Simulation summary

We ran r²SCAN+rVV10 on TaP₂Se₆ [R3] and found that its formation energy per atom is -0.3 eV atom⁻¹.

We ran r2SCAN meta-GGA on a (001) slab of SrFe₂P₂ [I4/mmm] (terminated by a half layer of Sr over P) and found that its sphere-integrated magnetic moment of the topmost iron atoms is 2.51 Bohr magnetons.

We ran r²SCAN+rVV10 with HSE06 band edges on a Sᵢ center in BaTb₂S₄ [Pnma] (remark: further charges may be stable) and found that its 0–0 transition energy for hole capture starting from charge state -2 is 2.03 eV, its dFC (hole capture, initial charge state -2) is 0.88 eV, its mean phonon energy Eph for capture of a hole by the -2 charge state is 27 meV, its lower limit of the Huang-Rhys parameter for hole capture at q = -2 is 32.4, its ΔEb (classical, nonradiative hole capture, q = -2) is 0.38 eV and its photoluminescence peak energy for radiative recombination of a valence-band hole with the defect in charge state -2 is 1.15 eV.

When W on N's site in Mg3WN4 [Pmn21] (site 2a at 0 0.83 0.14, in the growth that favours it most) is calculated with r²SCAN with HSE06 band edges (remark: further charges may be stable), the formation energy with the Fermi level at midgap is 6.89 eV.

When LaSbOTe₂ [P4/nmm] is calculated with r²SCAN+rVV10, the basal spacing of the crystal is 15.55 Å and the closest atomic contact between neighboring layers is 3.67 Å.

When a (101) slab of UCu₂Si₂ [I4/mmm] (terminated by a half layer of U over Cu) is calculated with r2SCAN meta-GGA, the surface relaxation Δz of the outer U atoms (relative to the slab center, outward positive) is -0.21 Å.

We ran r2SCAN meta-GGA on a (0001) slab of CaIn₂ [P6₃/mmc] (terminated by a half layer of Ca over In) and found that its surface relaxation Δz of the outer Ca atoms (relative to the slab center, outward positive) is -0.27 Å.

We ran HSE06 hybrid DFT on a vacancy of Ga next to interstitial H in zinc-blende GaAs [F-43m] (remark: v_Ga–H_i can rearrange into a lower defect) and found that its M_tot (q = -1) is 1 Bohr magnetons and its M_tot (q = -2) is 0 Bohr magnetons.

We ran r2SCAN meta-GGA on a (112̄0) slab of Ni₂In₃ [P3̄m1] (terminated by Ni₂In₃ over Ni₂In₃) and found that its directionally averaged tensile surface stress is 2.0 N/m.

When a N_S center in La₃ZnAlS₇ [P6₃] (site 2b at 1/3 2/3 0.78) is calculated with HSE06 hybrid DFT, the transition level (3+/0) above Ev is 0.45 eV, the transition level (3+/0) below Ec is 2.86 eV, the acceptor ionization energy (0/1-) is 0.53 eV and the acceptor level (0/1-) below Ec is 2.78 eV.

When InVI4 [C2/m] is calculated with r²SCAN+U+rVV10, the V–I nearest-neighbor distance is 2.85 Å and the In–I nearest-neighbor distance is 3.10 Å.

When Al on Ge's site in titanite-type CaGe2O5 [C2/c] (site 4a at 0 0 0) is calculated with r²SCAN with HSE06 band edges (remark: further charges may be stable), the acceptor ionization energy (0/1-) is 1.67 eV and the acceptor level (0/1-) below Ec is 2.96 eV.